DFT results

reaction CF3C(O)2CHC(CF3)O* → hfac* + O* on Ru(0001), hfac: hexafluoroacetylacetonate by harmonic transition-state theory on r2SCAN+rVV10//rev-vdW-DF2 (remark: the same calculation in rev-vdW-DF2 missed its lab check on barriers) -> log10(k_1/s⁻¹), forward step, T = 200 °C 9.4, log10(k_1/s⁻¹), forward step, T = 300 °C 10.1, log10(k_1/s⁻¹), forward step, T = 400 °C 10.5, log10(k_rev/s⁻¹) at 300 °C, per site at unit coverages -1.9
breakdown of SiCl₃CH₃ already adsorbed on iridium (111) into CH₃* and SiCl₃* by harmonic transition-state theory on rev-vdW-DF2 (remark: this method missed its lab check on barriers; only an estimate, as no saddle converged) -> log10(k_1/s⁻¹), forward step, T = 200 °C 6.2, log10(k_1/s⁻¹), forward step, T = 300 °C 7.2, log10(k_1/s⁻¹), forward step, T = 400 °C 7.9, log10(k_rev/s⁻¹) at 300 °C, per site at unit coverages -2.2, log₁₀ of the surface reaction probability per collision from the gas phase at 300 °C -4.7
AlCl₂F(a) → AlClF(a) + Cl(a) on CoAl(110)-Al/Co by harmonic transition-state theory on RPBE//rev-vdW-DF2 -> log10(k_1/s⁻¹), forward step, T = 200 °C 11.7, log10(k_1/s⁻¹), forward step, T = 300 °C 11.9, log10(k_1/s⁻¹), forward step, T = 400 °C 12.0, log10(k_rev/s⁻¹) at 300 °C, per site at unit coverages 10.1, log₁₀ of the surface reaction probability per collision from the gas phase at 300 °C 0.0
SiCl₂F(a) → SiCl₂(a) + F(a) on the Si-terminated (101̄2) face of TaSi₂ by harmonic transition-state theory on r2SCAN+rVV10//rev-vdW-DF2 (remark: the same calculation in rev-vdW-DF2 missed its lab check on barriers; the saddle has no imaginary mode on a rigid slab) -> log10(k_1/s⁻¹), forward step, T = 200 °C 10.0, log10(k_1/s⁻¹), forward step, T = 300 °C 10.5, log10(k_1/s⁻¹), forward step, T = 400 °C 10.8
fluorine-assisted abstraction CH₃OH* + F* → CH₃O* + HF* on Mo(110) precovered with 7.1 F per nm², 1.12 nm² cell by harmonic transition-state theory on rev-vdW-DF2 (remark: this method missed its lab check on clean surfaces' barriers; the layer rearranges into a higher form than its reference, and a lower one may exist) -> lg(k_f/s⁻¹) at 200 °C, site-normalised, unit coverages 10.0, lg(k_f/s⁻¹) at 300 °C, site-normalised, unit coverages 10.9, lg(k_f/s⁻¹) at 400 °C, site-normalised, unit coverages 11.5
surface step SiO(ads) → O(ads) + Si(ads) on CoSi₂(111) with Si termination by harmonic transition-state theory on rev-vdW-DF2 (remark: this method missed its lab check on barriers) -> log10(k_1/s⁻¹), forward step, T = 200 °C 1.8, log10(k_1/s⁻¹), forward step, T = 300 °C 3.7, log10(k_1/s⁻¹), forward step, T = 400 °C 5.1, log10(k_rev/s⁻¹) at 300 °C, per site at unit coverages 9.7, log₁₀ of the surface reaction probability per collision from the gas phase at 300 °C 0.0
IrSi(011) surface step from Ir(CH₂CHCH₂)₂* + H* to Ir(CH₂CHCH₂)* + CH₃CHCH₂* (terminating layer Si, crystal axes b < a < c) by harmonic transition-state theory on optB88-vdW//rev-vdW-DF2 (remark: the same calculation in rev-vdW-DF2 missed its lab check on barriers; the saddle is only one stage's, and another may be higher; DFT didn't follow the whole path) -> lg(k_f/s⁻¹) at 200 °C, site-normalised, unit coverages 3.7, lg(k_f/s⁻¹) at 300 °C, site-normalised, unit coverages 5.6, lg(k_f/s⁻¹) at 400 °C, site-normalised, unit coverages 6.9, log10(k_rev/s⁻¹) at 300 °C, per site at unit coverages 0.6
bond scission of adsorbed OCH(O)NCHO that gives OCHNCHO* and O* on copper (111) by harmonic transition-state theory on RPBE//rev-vdW-DF2 -> log10(k_1/s⁻¹), forward step, T = 200 °C 9.7, log10(k_1/s⁻¹), forward step, T = 300 °C 10.3, log10(k_1/s⁻¹), forward step, T = 400 °C 10.7, log10(k_rev/s⁻¹) at 300 °C, per site at unit coverages 3.6
reaction Ti(N(CH3)2)(Cp)* → Ti(N(CH3)2)* + (Cp)* on Si-terminated C49-TiSi2(021) (axes a < c < b) by harmonic transition-state theory on optB88-vdW//rev-vdW-DF2 (remark: the same calculation in rev-vdW-DF2 missed its lab check on barriers) -> log10(k_1/s⁻¹), forward step, T = 200 °C -0.2, log10(k_1/s⁻¹), forward step, T = 300 °C 2.4, log10(k_1/s⁻¹), forward step, T = 400 °C 4.2, log10(k_rev/s⁻¹) at 300 °C, per site at unit coverages 7.4
bond cleavage in adsorbed MoOCl₄ yielding MoOCl₃* + Cl* on the Mo/Si termination of tetragonal MoSi₂(110) by harmonic transition-state theory on optB88-vdW//rev-vdW-DF2 (remark: the same calculation in rev-vdW-DF2 missed its lab check on barriers; it probably has a faster way to split) -> log10(k_1/s⁻¹), forward step, T = 200 °C 11.2, log10(k_1/s⁻¹), forward step, T = 300 °C 11.4, log10(k_1/s⁻¹), forward step, T = 400 °C 11.6, log10(k_rev/s⁻¹) at 300 °C, per site at unit coverages 4.5, log₁₀ of the surface reaction probability per collision from the gas phase at 300 °C 0.0
the reaction W((CH3)3CN)2(N(CH3)2)2* → W((CH3)3CN)(N(CH3)2)2* + (CH3)3CN* on Si-terminated tetragonal WSi2(112) by harmonic transition-state theory on optB88-vdW//rev-vdW-DF2 (remark: the same calculation in rev-vdW-DF2 missed its lab check on barriers) -> log10(k_1/s⁻¹), forward step, T = 200 °C -7.2, log10(k_1/s⁻¹), forward step, T = 300 °C -3.9, log10(k_1/s⁻¹), forward step, T = 400 °C -1.5, log10(k_rev/s⁻¹) at 300 °C, per site at unit coverages -16.1, log₁₀ of the surface reaction probability per collision from the gas phase at 300 °C -2.7
Co(0001) surface reaction cyclo[CH₂CH₂CH₂CHCHCH]* → 1,3-cyclohexadiene* + H*, chd: 1,3-cyclohexadiene by harmonic transition-state theory on rev-vdW-DF2 (remark: this method missed its lab check on barriers) -> log10(k_1/s⁻¹), forward step, T = 200 °C 9.9, log10(k_1/s⁻¹), forward step, T = 300 °C 10.4, log10(k_1/s⁻¹), forward step, T = 400 °C 10.9, log10(k_rev/s⁻¹) at 300 °C, per site at unit coverages 8.0
elementary step Ni(PF₃)* → Ni* + PF₃* on the Si-terminated NiSi₂(111) slab by harmonic transition-state theory on RPBE//rev-vdW-DF2 -> log10(k_1/s⁻¹), forward step, T = 200 °C 2.6, log10(k_1/s⁻¹), forward step, T = 300 °C 4.7, log10(k_1/s⁻¹), forward step, T = 400 °C 6.1, log10(k_rev/s⁻¹) at 300 °C, per site at unit coverages 13.1
reaction Si(CH3)2(N(C(CH3)(NCH3))(CH3))* → Me-amd* + Si(CH3)2* on Ni(111), Me-amd: N,N'-dimethylacetamidinate by harmonic transition-state theory on optB88-vdW//rev-vdW-DF2 (remark: the same calculation in rev-vdW-DF2 missed its lab check on barriers) -> log10(k_1/s⁻¹), forward step, T = 200 °C 10.4, log10(k_1/s⁻¹), forward step, T = 300 °C 10.9, log10(k_1/s⁻¹), forward step, T = 400 °C 11.3, log10(k_rev/s⁻¹) at 300 °C, per site at unit coverages 9.6
ALD surface step Al(N(CH₃)₂)(CH₃)* → Al(CH₃)* + N(CH₃)₂* on the Al/Sc-terminated Al₃Sc(111) slab by harmonic transition-state theory on rev-vdW-DF2 (remark: this method missed its lab check on barriers; the saddle has no imaginary mode on a rigid slab) -> log10(k_1/s⁻¹), forward step, T = 200 °C 6.1, log10(k_1/s⁻¹), forward step, T = 300 °C 7.4, log10(k_1/s⁻¹), forward step, T = 400 °C 8.3, log10(k_rev/s⁻¹) at 300 °C, per site at unit coverages 10.1
CH₂NH* dissociation to CH₂* + NH* on Mo₃Si(110)-Si by harmonic transition-state theory on r2SCAN+rVV10//rev-vdW-DF2 (remark: the same calculation in rev-vdW-DF2 missed its lab check on barriers) -> log10(k_1/s⁻¹), forward step, T = 200 °C -1.7, log10(k_1/s⁻¹), forward step, T = 300 °C 1.0, log10(k_1/s⁻¹), forward step, T = 400 °C 2.9, log10(k_rev/s⁻¹) at 300 °C, per site at unit coverages -1.9, log₁₀ of the surface reaction probability per collision from the gas phase at 300 °C -1.9
decomposition of adsorbed CH₃N(C)CH₂CH₂N(CH)CH₃ to adsorbed CH₃N(C)CH₂CH₂NCH₃ and adsorbed CH on Al/Ni-terminated NiAl(110) by harmonic transition-state theory on RPBE//rev-vdW-DF2 -> log10(k_1/s⁻¹), forward step, T = 200 °C 7.4, log10(k_1/s⁻¹), forward step, T = 300 °C 8.4, log10(k_1/s⁻¹), forward step, T = 400 °C 9.2, log10(k_rev/s⁻¹) at 300 °C, per site at unit coverages 6.8
the reaction Al(CH3)Cl2* → AlCl2* + CH3* on Al-terminated γ-TiAl(110) by harmonic transition-state theory on r2SCAN+rVV10//rev-vdW-DF2 (remark: the same calculation in rev-vdW-DF2 missed its lab check on barriers; the slab's lower magnetic state isn't used) -> log10(k_1/s⁻¹), forward step, T = 200 °C 8.2, log10(k_1/s⁻¹), forward step, T = 300 °C 8.9, log10(k_1/s⁻¹), forward step, T = 400 °C 9.4, log10(k_rev/s⁻¹) at 300 °C, per site at unit coverages 11.4, log₁₀ of the surface reaction probability per collision from the gas phase at 300 °C 0.0
Ta(HN(CH₃)₂)(NH₂)* dissociation to Ta(NH₂)* + HN(CH₃)₂* on ε-TaN(101̄1) (N-terminated) by harmonic transition-state theory on rev-vdW-DF2 (remark: this method missed its lab check on barriers; the barrier may be too low, as DFT didn't follow the whole path) -> log10(k_1/s⁻¹), forward step, T = 200 °C 1.5, log10(k_1/s⁻¹), forward step, T = 300 °C 3.4, log10(k_1/s⁻¹), forward step, T = 400 °C 4.8, log10(k_rev/s⁻¹) at 300 °C, per site at unit coverages 1.9
the reaction BBB* → B2* + B* on Si-terminated MnP-type RhSi(011) (axes b < a < c) by harmonic transition-state theory on r2SCAN+rVV10//rev-vdW-DF2 (remark: the same calculation in rev-vdW-DF2 missed its lab check on barriers) -> log10(k_1/s⁻¹), forward step, T = 200 °C 2.2, log10(k_1/s⁻¹), forward step, T = 300 °C 4.0, log10(k_1/s⁻¹), forward step, T = 400 °C 5.3, log10(k_rev/s⁻¹) at 300 °C, per site at unit coverages 10.6
the reaction cyclo[CCCHCHCH]* → CCHCHCHC* on Ru/Si-terminated CsCl-type RuSi(110) by harmonic transition-state theory on rev-vdW-DF2 (remark: this method missed its lab check on barriers) -> log10(k_1/s⁻¹), forward step, T = 200 °C 4.6, log10(k_1/s⁻¹), forward step, T = 300 °C 6.1, log10(k_1/s⁻¹), forward step, T = 400 °C 7.2, lg(k_rev/s⁻¹) at 300 °C 5.7
bond scission of adsorbed (CH₃)₂NNH₂ that gives CH₃N(CH₂)NH₂* and H* on rhodium (111) by harmonic transition-state theory on rev-vdW-DF2 (remark: this method missed its lab check on barriers) -> log10(k_1/s⁻¹), forward step, T = 200 °C 6.5, log10(k_1/s⁻¹), forward step, T = 300 °C 7.6, log10(k_1/s⁻¹), forward step, T = 400 °C 8.3, log10(k_rev/s⁻¹) at 300 °C, per site at unit coverages 4.8, log₁₀ of the surface reaction probability per collision from the gas phase at 300 °C 0.0
reaction Co(tmeda)Cl* → Co(tmeda)* + Cl* on Co/Si-terminated CoSi(100), tmeda: tetramethylethylenediamine by harmonic transition-state theory on rev-vdW-DF2 (remark: this method missed its lab check on barriers) -> log10(k_1/s⁻¹), forward step, T = 200 °C 9.1, log10(k_1/s⁻¹), forward step, T = 300 °C 10.0, log10(k_1/s⁻¹), forward step, T = 400 °C 10.5, log10(k_rev/s⁻¹) at 300 °C, per site at unit coverages 13.1
the reaction CH3CC* → CH2CC* + H* on Al/Ir-terminated IrAl(110) by harmonic transition-state theory on r2SCAN+rVV10//rev-vdW-DF2 (remark: the same calculation in rev-vdW-DF2 missed its lab check on barriers) -> log10(k_1/s⁻¹), forward step, T = 200 °C 3.2, log10(k_1/s⁻¹), forward step, T = 300 °C 4.9, log10(k_1/s⁻¹), forward step, T = 400 °C 6.1, log10(k_rev/s⁻¹) at 300 °C, per site at unit coverages 3.9
carbon-depositing step CNH₂* → NH₂* + C* on the (110) face of tungsten by harmonic transition-state theory on rev-vdW-DF2 (remark: this method missed its lab check on barriers) -> log10(k_1/s⁻¹), forward step, T = 200 °C 4.1, log10(k_1/s⁻¹), forward step, T = 300 °C 5.7, log10(k_1/s⁻¹), forward step, T = 400 °C 6.9, log10(k_rev/s⁻¹) at 300 °C, per site at unit coverages -2.1
decomposition of adsorbed Al(C₂H₅)₃ to adsorbed Al(C₂H₅)₂ and adsorbed C₂H₅ on Al/Rh-terminated RhAl(110) by harmonic transition-state theory on r2SCAN+rVV10//rev-vdW-DF2 (remark: the same calculation in rev-vdW-DF2 missed its lab check on barriers) -> log10(k_1/s⁻¹), forward step, T = 200 °C 11.1, log10(k_1/s⁻¹), forward step, T = 300 °C 11.4, log10(k_1/s⁻¹), forward step, T = 400 °C 11.5, log10(k_rev/s⁻¹) at 300 °C, per site at unit coverages 9.2, log₁₀ of the surface reaction probability per collision from the gas phase at 300 °C 0.0
transfer of one oxygen atom from adsorbed MoO₂(NH₃) to the Mo/N-terminated β-Mo₂N(001) surface to leave adsorbed MoO(NH₃) by harmonic transition-state theory on RPBE//rev-vdW-DF2 -> log10(k_1/s⁻¹), forward step, T = 200 °C -2.8, log10(k_1/s⁻¹), forward step, T = 300 °C -0.2, log10(k_1/s⁻¹), forward step, T = 400 °C 1.7, log10(k_rev/s⁻¹) at 300 °C, per site at unit coverages 11.8
Al(C₂H₅)F* dissociation to AlF* + C₂H₅* on Al₃Ti(110)-Al by harmonic transition-state theory on RPBE//rev-vdW-DF2 -> log10(k_1/s⁻¹), forward step, T = 200 °C 7.4, log10(k_1/s⁻¹), forward step, T = 300 °C 8.3, log10(k_1/s⁻¹), forward step, T = 400 °C 9.0, log10(k_rev/s⁻¹) at 300 °C, per site at unit coverages 11.9
the reaction C2H5* → CH3* + CH2* on Ni/Si-terminated NiSi(111) by harmonic transition-state theory on optB88-vdW//rev-vdW-DF2 (remark: the same calculation in rev-vdW-DF2 missed its lab check on barriers) -> log10(k_1/s⁻¹), forward step, T = 200 °C -11.2, log10(k_1/s⁻¹), forward step, T = 300 °C -7.0, log10(k_1/s⁻¹), forward step, T = 400 °C -4.1, log10(k_rev/s⁻¹) at 300 °C, per site at unit coverages -10.3
the reaction SiCl2N(C(CH3)(NCH3))(CH3)* → Me-amd* + SiCl2* on Ni-terminated δ-Ni2Si(100) (axes b < a < c), Me-amd: N,N'-dimethylacetamidinate by harmonic transition-state theory on r2SCAN+rVV10//rev-vdW-DF2 (remark: the same calculation in rev-vdW-DF2 missed its lab check on barriers) -> log10(k_1/s⁻¹), forward step, T = 200 °C 8.8, log10(k_1/s⁻¹), forward step, T = 300 °C 9.4, log10(k_1/s⁻¹), forward step, T = 400 °C 9.8, log10(k_rev/s⁻¹) at 300 °C, per site at unit coverages 9.5